Computed values

PtRe2Se2Te4 (P-6m2, No. 187) by rev-vdW-DF2 → magnetic moment per atom 0.07 μB/atom